Crystal	Symmetry	Case	Method	E (small strain) [GPa]
Mo2C	Pbcn	ζ-Fe2N-type structure, axes a < c < b, in tension along [010], other stresses relaxed	r2SCAN	386
palladium monosilicide (PdSi)	Pnma	MnP-type phase, cell edges b < a < c, stretched along [100] with zero transverse and shear stresses	r2SCAN	178
V2AlC	P63/mmc	MAX-phase structure, in tension along [2-1-10], other stresses relaxed	r2SCAN	311
palladium silicide (Pd$_2$Si)	P-62m	Fe$_2$P-type, uniaxial tension along [2-1-10], other stress components relaxed	r2SCAN	101